Computed values

tetragonal NdMnSbO in P4/nmm | r2SCAN (remark: 4f moments left out) | magnetization M: 0.00 Bohr magnetons per atom
Sr2B in P63/mmc | r2SCAN | magnetization M: 0.00 Bohr magnetons per atom
orthorhombic Ni₂HfO₅ in Cmcm | r²SCAN+U | magnetization M: 0.25 Bohr magnetons per atom
Fe3TaSe5 in C2/m | r²SCAN+rVV10 | magnetization M: 0.00 Bohr magnetons per atom
monoclinic Cu₁₅O₁₂(AsO₄)₂ in C2/m | r2SCAN (remark: the magnetic order is undecided) | magnetization M: 0.02 Bohr magnetons per atom
monoclinic PdAgGa₂ in C2/m | r2SCAN | magnetization M: 0.00 Bohr magnetons per atom
orthorhombic Hf₃BN₅ in Pbam | r2SCAN | magnetization M: 0.00 Bohr magnetons per atom
orthorhombic SmYMn₂AlGe₂Si in Amm2 | r2SCAN (remark: 4f moments left out) | magnetization M: 0.00 Bohr magnetons per atom
AlB2-type MnB₂ in P6/mmm | r2SCAN | magnetization M: 0.00 Bohr magnetons per atom; vs measured: saturation moment per atom = 0.19 μB (per Mn atom, corrected for Mn3B4 impurity)
monoclinic Ru₂OBr₂Cl₄ in C2/m | r²SCAN+rVV10 | magnetization M: 0.00 Bohr magnetons per atom
TiFe4Si3 in P4/mmm | r2SCAN | magnetization M: 0.00 Bohr magnetons per atom
cubic Zn₄B₆O₁₃ in I-43m | r2SCAN | magnetization M: 0.00 Bohr magnetons per atom
monoclinic MgMn₂Rh₂P₄ in P2₁/c | r2SCAN | magnetization M: 0.00 Bohr magnetons per atom
Cs2NaOsO6 in P1 | r2SCAN (remark: the magnetic order is undecided) | magnetization M: 0.10 Bohr magnetons per atom
tetragonal Hf₅Fe₂Cu in P4/mmm | r2SCAN | magnetization M: 0.00 Bohr magnetons per atom
orthorhombic BaYO(BO₃) in Pnma | r2SCAN | magnetization M: 0.00 Bohr magnetons per atom